Calculated properties

monoclinic ScZr₂Au₆ intermetallic in C2/m, no. 12 was studied in r2SCAN, where its interband imaginary permittivity ε″ at 0.5 eV equals 46, its interband imaginary permittivity ε″ at 0.75 eV equals 33, its interband imaginary permittivity ε″ at 1 eV equals 23, its interband imaginary permittivity ε″ at 1.25 eV equals 20, its interband imaginary permittivity ε″ at 1.5 eV equals 19 and its interband imaginary permittivity ε″ at 2 eV equals 20.

Within r2SCAN, tetragonal barium palladium arsenide (BaPd₄As₃) in P4/mmm, no. 123 is found to have an interband imaginary permittivity ε″ at 3 eV of 5.9 and an interband imaginary permittivity ε″ at 5 eV of 7.2.

Within r²SCAN+rVV10, rhombohedral Y₄C₂Se in R-3m, no. 166 is found to have an EFG tensor eigenvalue Vzz for C of 0.48 ×10²¹ V/m², an EFG asymmetry parameter η at the C site of 0.00, an EFG tensor eigenvalue Vzz for Se of 4.86 ×10²¹ V/m² and an EFG asymmetry parameter η at the Se site of 0.00.

monoclinic lithium lanthanum neptunium sulfide (LiLa₂NpS₆) in P2₁/c, no. 14 was studied in r2SCAN, where its energy offset ΔE to the next same-spin valence band equals 0.00 eV.

cubic Ti₂CoCu intermetallic in Fm-3m, no. 225 was studied in r2SCAN, where its PDOS(EF) of titanium 3d orbitals per eV per atom of Ti equals 0.60, its PDOS(EF) of cobalt 3d orbitals per eV per atom of Co equals 0.14 and its PDOS(EF) of copper 3d orbitals per eV per atom of Cu equals 0.093.

orthorhombic lanthanum hafnium oxide (La₂HfO₅) in Pnma, no. 62 was studied in r²SCAN shifted to the HSE06 gap, where its refractive index na at 589 nm equals 1.98, its refractive index for 589 nm light polarised parallel to the b-axis equals 1.98 and its c-axis refractive index at 589 nm equals 1.97.

Within r2SCAN, orthorhombic NbFeAl intermetallic in Imma, no. 74 is found to have a closest Fe–Fe contact distance of 2.45 Å, a first-neighbor distance r(Fe–Al) of 2.49 Å and a first-neighbor distance r(Nb–Al) of 2.90 Å.

Within r2SCAN, cubic Hf₂Ir intermetallic in Fd-3m, no. 227 is found to have a mean atomic volume of 20 A^3/atom.